## Ga2In2AsSb3 (Cm)
r2SCAN results
volume: 30 Å³/atom

## TaSi5C6 (P3m1), P substituting for C (site 1 of 6), 16.7% P
PBEsol results
remark: doubtful: the average over energy may be far from the value at the Fermi level itself, and can even change the other way
density of states within about 0.4 eV of the Fermi level: 0.178 states/eV per atom

## orthorhombic MgSiN2 (Pna21), (100) slab, 5.3 Å film
PBE0@PBE results
electron affinity: 1.9 eV

## Mg7S6Se (Imm2)
optB88-vdW results
calculated widest gap near the Fermi level: 2.982 eV
calculated gap between filled and empty levels: 2.982 eV

## Cs2SnCl6 (Fm-3m), neutral missing Cl atom (VCl), 36-atom cell, from the pure elements
PET-OMat-S (machine-learned potential) results
defect formation energy: 2.1 eV

## CrB4 (Immm), (110) slab, 9.7 Å film
LDA results
remark: doubtful
density of states within about 0.2 eV of the Fermi level: 0.326 states/eV per atom

## CrAlO2Cl2 (Pmm2), N substituting for O (site 2 of 2), 25% N
vdW-DF-C09 results
net spin moment of the cell: 5 μB
largest spin moment on one atom: 2.495 μB

## CoPtSi4 (R-3m), (11-20) slab, 7.8 Å film
LDA results
work function: 5.3 eV